Computed values

Calculations on orthorhombic Ba2SrNb3O9 [Cmmm] with SevenNet-l3i5 (machine-learned potential) yield a lowest optical phonon at the zone centre (negative if imaginary) of 58.99 cm⁻¹.
Calculations on monoclinic UCd2O5 [C2/c] ((001) biaxial strain, ε = +2%) with GGA-PBEsol yield a lowest optical phonon at the zone centre (negative if imaginary) of 51.38 cm⁻¹, a mean electronic relative permittivity of 5.074 and a long-wavelength refractive index (mean over directions) of 2.252.
With GGA-PBEsol, we obtain for wurtzite magnesium selenide [P6_3mc] (ε_[1-100] = -0.75%, uniaxial) a lowest optical phonon at the zone centre (negative if imaginary) of 52.86 cm⁻¹, a mean electronic relative permittivity of 4.725 and a long-wavelength refractive index (mean over directions) of 2.174. Experiment gives unstrained MgSe (phase not stated) a refractive index of 2.42 (at 589 nm). Experiment gives unstrained MgSe (rock salt, Fm-3m) an electronic permittivity of 5.9.
With rVV10, we obtain for triclinic C19H15NO6S4 [P-1] a lowest optical phonon at the zone centre (negative if imaginary) of 36.66 cm⁻¹.
Calculations on tetragonal Ti4FePd3 [P4/mmm] with EAM (force field) yield a lowest optical phonon at the zone centre (negative if imaginary) of 60.38 cm⁻¹.
Calculations on monoclinic SbO2IF8 [P2_1/c] (under 2 GPa) with r²SCAN+D3(BJ) yield a lowest optical phonon at the zone centre (negative if imaginary) of 49.64 cm⁻¹.
Calculations on orthorhombic MnGe3S4 [Pmmm] with MACE-MPA-0 (machine-learned potential) (remark: not the ground state) yield a lowest optical phonon at the zone centre (negative if imaginary) of -92.76 cm⁻¹.
Calculations on orthorhombic Zn3STe2 [Imm2] with Stillinger-Weber (force field) yield a lowest optical phonon at the zone centre (negative if imaginary) of 80.90 cm⁻¹.
Calculations on tetragonal PbGe3 [P-4m2] (same cell size and shape as SnGe3) with LDA yield a lowest optical phonon at the zone centre (negative if imaginary) of 32.56 cm⁻¹.
Calculations on orthorhombic InGa4P2As3 [Imm2] with PET-MAD-S 1.6 (machine-learned potential) yield a lowest optical phonon at the zone centre (negative if imaginary) of 56.74 cm⁻¹.
Calculations on tetragonal Mg2GaO4 [I4/mmm] with MACE-MPA-0 (machine-learned potential) yield a lowest optical phonon at the zone centre (negative if imaginary) of -211.9 cm⁻¹.
With LDA, we obtain for cubic HfTa [Pm-3m] ((001) biaxial strain, ε = -2.25%) a lowest optical phonon at the zone centre (negative if imaginary) of 141.0 cm⁻¹.